Calculated properties

cubic O₆Sr₂TiV (space group Fm3̄m, cubic), double counting: following, kelvin: 600 by PBEsol+DMFT at 600 K → smaller of the magnetic-ion shares of the valence and conduction band edge states in DMFT, taken as 0 when no gap exists or a wide band sets it 0.0 %
orthorhombic OV (space group Pbcm, orthorhombic), double counting: following, kelvin: 600 by PBEsol+DMFT at 600 K → smaller of the magnetic-ion shares of the valence and conduction band edge states in DMFT, taken as 0 when no gap exists or a wide band sets it 92 %
tetragonal Co₄Ge₂Y (space group P4₂/mnm, tetragonal), double counting: fixed, kelvin: 600 by PBEsol+DMFT at 600 K with a fixed double counting → smaller of the magnetic-ion shares of the valence and conduction band edge states in DMFT, taken as 0 when no gap exists or a wide band sets it 0.0 %
ScNi4As2 (space group P42/mnm) by PBEsol+DMFT at 600 K with a fixed double counting → smaller of the magnetic-ion shares of the valence and conduction band edge states in DMFT, taken as 0 when no gap exists or a wide band sets it 0.0 %
orthorhombic C₂MnSm (space group Amm2, orthorhombic), double counting: fixed, kelvin: 600 by PBEsol+DMFT at 600 K with a fixed double counting (remark: 4f levels left out) → smaller of the magnetic-ion shares of the valence and conduction band edge states in DMFT, taken as 0 when no gap exists or a wide band sets it 0.0 %
Na2Ni12As7 (space group P-6), double counting: fixed, kelvin: 600 by PBEsol+DMFT at 600 K with a fixed double counting → smaller of the magnetic-ion shares of the valence and conduction band edge states in DMFT, taken as 0 when no gap exists or a wide band sets it 0.0 %
monoclinic Cs₂FeNiO₄ (space group Cm, monoclinic), double counting: following, kelvin: 600 by PBEsol+DMFT at 600 K → smaller of the magnetic-ion shares of the valence and conduction band edge states in DMFT, taken as 0 when no gap exists or a wide band sets it 26 %
tetragonal C₂FeSc (space group P4/nmm, tetragonal), double counting: fixed, kelvin: 600 by PBEsol+DMFT at 600 K with a fixed double counting → smaller of the magnetic-ion shares of the valence and conduction band edge states in DMFT, taken as 0 when no gap exists or a wide band sets it 0.0 %
tetragonal BFe₃ (space group I4̄, tetragonal), double counting: fixed, kelvin: 600 by PBEsol+DMFT at 600 K with a fixed double counting → smaller of the magnetic-ion shares of the valence and conduction band edge states in DMFT, taken as 0 when no gap exists or a wide band sets it 0.0 %
tetragonal Co₁₀Ge₅Mn₄Ta (space group I4/m, tetragonal), double counting: fixed, kelvin: 600 by PBEsol+DMFT at 600 K with a fixed double counting → smaller of the magnetic-ion shares of the valence and conduction band edge states in DMFT, taken as 0 when no gap exists or a wide band sets it 0.0 %
TiCo2Ni (space group P4/mmm), kelvin: 600 by PBEsol+DMFT at 600 K → smaller of the magnetic-ion shares of the valence and conduction band edge states in DMFT, taken as 0 when no gap exists or a wide band sets it 0.0 %
tetragonal OPtTi₃ (space group I4/mcm, tetragonal) by PBEsol+DMFT at 600 K with a fixed double counting → smaller of the magnetic-ion shares of the valence and conduction band edge states in DMFT, taken as 0 when no gap exists or a wide band sets it 0.0 %
cubic CoNi₂Se₄ (space group Fd3̄m, cubic), double counting: fixed, kelvin: 600 by PBEsol+DMFT at 600 K with a fixed double counting → smaller of the magnetic-ion shares of the valence and conduction band edge states in DMFT, taken as 0 when no gap exists or a wide band sets it 0.0 %
cubic C₁₈Lu₁₀Mn₁₃ (space group I4̄3m, cubic), double counting: fixed, kelvin: 600 by PBEsol+DMFT at 600 K with a fixed double counting → smaller of the magnetic-ion shares of the valence and conduction band edge states in DMFT, taken as 0 when no gap exists or a wide band sets it 0.0 %, site-averaged persistent magnetic moment μ_Mn in DMFT 0.6 μB
VPt3 (space group Pm-3m), double counting: fixed, kelvin: 600 by PBEsol+DMFT at 600 K with a fixed double counting → smaller of the magnetic-ion shares of the valence and conduction band edge states in DMFT, taken as 0 when no gap exists or a wide band sets it 0.0 %
tetragonal CrNa₃O₄ (space group I4̄2m, tetragonal), j: 0.2, double counting: following, kelvin: 600 by PBEsol+DMFT at 600 K with J = 0.2 eV → smaller of the magnetic-ion shares of the valence and conduction band edge states in DMFT, taken as 0 when no gap exists or a wide band sets it 0.0 %